Computed values

formula & system & theory & remark & result \\
\hline
clean tungsten (110) surface & reaction AlMe2(OiPr) → AlC4H10O* + CH3* (AlMe2(OiPr) = isopropoxodimethylaluminium) at a full inhibitor layer of butanethiol (bound by BuSH → C4H9* + S* + ½ H2; 2.7 per nm²), in-plane cell area 1.48 nm² & rev-vdW-DF2//r2SCAN+rVV10 & not checked against measurements; the inhibitors move aside, over an unknown barrier; the top may be a constrained point on the way into the layer & ΔETS (vs. separated reactants) 0.09 eV; transition-state destabilization by the inhibitor (positive if raised), inhibited minus uninhibited surface at their respective best sites 2.65 eV \\
reaction RhO(hfac)* → Rh(hfac)* + O* on Rh(211) & hfac: hexafluoroacetylacetonate & RPBE//rev-vdW-DF2 & the barrier may be far too high, as the path may not begin at the reactant's lowest pose; no saddle was found on the path & Ea along the proposed path (from the adsorbed reactant) 0.40 eV \\
H-terminated Si(100)-(2×1) (one H per dimer atom) & C atom (in C4F5; bonded to 2 C, and to Si of the surface) of reacted hexafluorobutadiene (split into C4F5 (on Si) and F (on Si)), θ = 0.85 nm⁻² & r2SCAN+rVV10 & other products may be lower & minimum bond distance r_min(C–C) 1.33 Å; longest C-C bond distance 1.45 Å; distance from adsorbate C to the bonded surface Si atom 1.88 Å; vertical offset Δz from the highest non-H atom of the pre-adsorption surface 1.9 Å \\
ZnO & Si_Zn center & r2SCAN meta-GGA & - & net atomic charge of Si from Bader analysis, defect charge state +2 3.30 e \\
a-SiO₂ with a Si-CH₃ coverage of 4.1 nm⁻² & reaction MoCl5 → MoCl4(CH3)* + Cl* (in which the surface's Si-C bond parts, with what it took from the surface in brackets), 10 Pa gas pressure, 1.45 nm² cell & transition-state theory on optB88-vdW//r2SCAN+rVV10 & r2SCAN+rVV10 missed its lab check on sticking probabilities; may include the release of crowding strain; one patch of a glass that a learned potential made; the slab may have a lower form & Arrhenius activation energy of the reaction from the adsorbed state at 250 °C 2.18 eV; log10 of the rate constant from the adsorbed state in s⁻¹ at 250 °C -9.6; log10 kr (reverse reaction, kr in s⁻¹) at 250 °C -8.0; log10 of the reactive sticking coefficient at 250 °C -20.6 \\
gaseous TeMeBr & name: bromo(methyl)tellurium & ωB97M-V without VV10//ωB97X-D3(BJ) & - & permanent dipole moment 2.24 D \\
tetragonal P42/nmc HfO₂ with Si substituting 18.8% of the cations & fully relaxed, single Hf₂₆Si₆O₆₄ SQS & DFT-LDA & not checked against measurements; the tetragonal cell is distorted, and is tetragonal only on average & shortest cell edge in the pseudocubic setting 4.925 Å; intermediate pseudo-cubic cell parameter 4.953 Å; largest pseudocubic lattice parameter 5.137 Å \\
gas-phase reaction GaMe2(NEtMe) → GaMe2(NHMe) + C2H4 & - & ωB97M(2)//PBE0-D3(BJ) & not checked against measurements & ΔrH(298 K) 80.4 kJ mol⁻¹ \\